DFT results

DFT (r2SCAN) run on Co at the coincidence interface of Ir(111) with N-terminated TiN(111), one solute atom per 1.02 nm², matched at 16:13 surface cells, rotated by 13.9°, TiN strained by 0.8% and 0.8% (remark: not checked against measurements; an idealized interface, with no sites tried inside the TiN) finished: free-surface segregation energy, solute on the TiN fracture surface, referenced to a substitutional site in bulk iridium (negative if bound) = -0.54 eV
DFT (r2SCAN) run on O at the Σ5 (210)[001] symmetric tilt grain boundary in fcc Ir, one solute atom per 0.83 nm² (remark: not checked against measurements; a lower, rearranged form isn't counted; the fracture surfaces are metastable) finished: free-surface segregation energy, ΔE_seg^FS, relative to substitutional solute in bulk Ir, for the lowest-energy site on either fracture surface (negative = segregation favored) = -4.19 eV
DFT (r2SCAN) run on P at the Ir(111)/3C-SiC(111) coincidence interface with Si-terminated SiC, interfacial solute density of one atom per 0.77 nm², 4:3 surface cells in coincidence at 30°, SiC side strained by 1.9% and 1.9% (remark: not checked against measurements; an idealized interface, with no sites tried inside the SiC; the conductor would break within itself first) finished: E_seg^FS, solute from a bulk substitutional site in Ir to the Ir fracture surface (negative = binding) = -3.61 eV
DFT (r2SCAN) run on O at the coincidence interface of Ir(111) with Ti(0001), one solute atom per 1.02 nm², matched at 16:13 surface cells, rotated by 13.9°, Ti strained by 2.7% and 2.7% (remark: not checked against measurements; an idealized interface, with no sites tried inside the Ti; the interface's composition is only metastable; a lower structure may exist; a lower, rearranged form isn't counted; the conductor would break within itself first) finished: E_seg^FS, solute from a bulk substitutional site in Ir to the Ir fracture surface (negative = binding) = -3.76 eV